First-principles data

Q: What does GFN1-xTB (tight binding) give for orthorhombic Cl4Cu2Mg [Aem2] (under 2 GPa) (remark: doubtful)?
A: The hole conductivity effective mass (directional harmonic mean) is 5.245 m_0.

Task: estimate the r2SCAN+D3(BJ) result for orthorhombic sulfur [Cmcm].
Answer: hole conductivity effective mass (directional harmonic mean) 0.704 m_0

Task: estimate the SCAN result for cubic AgCl6Rb2Rh [Fm-3m].
Answer: hole conductivity effective mass (directional harmonic mean) 2.784 m_0

Q: What does r2SCAN meta-GGA give for orthorhombic Bi2O6Te [Aea2]?
A: The hole conductivity effective mass (directional harmonic mean) is 2.853 m_0.

Q: What does r2SCAN meta-GGA give for orthorhombic Ba2BiO6Ta [Amm2] (remark: doubtful)?
A: The hole conductivity effective mass (directional harmonic mean) is 0.285 m_0.

Task: estimate the vdW-DF-cx result for GeSiO4 [Fdd2] (-1.5% uniaxial strain along [001]).
Answer: hole conductivity effective mass (directional harmonic mean) 4.707 m_0, energy relative to the unstrained structure 0.569 meV atom⁻¹ and uniaxial stress σ (positive in tension) -0.767 GPa

Task: estimate the DFT-LDA result for C8H4N2Se2 [P21/c].
Answer: hole conductivity effective mass (directional harmonic mean) 3.400 m_0

Q: What does HSE06 hybrid DFT give for Na2ScSbS4 [P2/m] (remark: doubtful)?
A: The hole conductivity effective mass (directional harmonic mean) is 0.735 m_0.

Task: estimate the DFT (PBEsol) result for Cs2TeCl4Br2 [I4/mmm].
Answer: hole conductivity effective mass (directional harmonic mean) 1.460 m_0, isotropic shear modulus μ (Hill approximation) 6.17 GPa, E_Hill 15.57 GPa, elastic constant C11 19.77 GPa and elastic constant C12 5.43 GPa

Q: What does DFT-LDA give for triclinic C10H8Cl2F2N2Pt [P-1] (under 0.5 GPa) (remark: doubtful)?
A: The hole conductivity effective mass (directional harmonic mean) is 8.617 m_0.

Q: What does r2SCAN meta-GGA give for tetragonal H4NiSr2 [I4/mmm] (remark: doubtful)?
A: The hole conductivity effective mass (directional harmonic mean) is 0.438 m_0.

Q: What does DFT (PBEsol) give for monoclinic CdMg4O6Zn [C2] (uniaxially strained by +2% along [010], zero transverse strain)?
A: The hole conductivity effective mass (directional harmonic mean) is 0.929 m_0, the energy relative to the unstrained structure is 3.177 meV atom⁻¹ and the uniaxial stress σ (positive in tension) is 5.476 GPa.